Calculated properties

Task: estimate the PBEsol ΔSCF on r2SCAN+rVV10 geometries result for a Hf atom (in Cl3Hf; bonded to 3 Cl, and to 2 O of the surface) of reacted HfCl4 (split into Cl3Hf (on Hf and O) and Cl (on Hf)) on bare amorphous HfO2 (coverage 0.84 per nm²) (remark: not checked against measurements; one small patch, and a learned potential made the glass; other products may be lower; less sure for a transition metal in a compound).
Answer: core-level Hf 4f7/2 binding-energy shift (relative to Hf bonded to 4 Cl in gaseous HfCl4) -1.93 eV